First-principles data

compound; symmetry; method; remark; random-phase approximation (RPA) energy to liberate solid tellurium [eV per Te atom]
monoclinic Sc2GeTe4; C2/m; the RPA on a reaction (on r²SCAN's orbitals, with some energies from r²SCAN+rVV10); with the correction of another form of a product; -0.40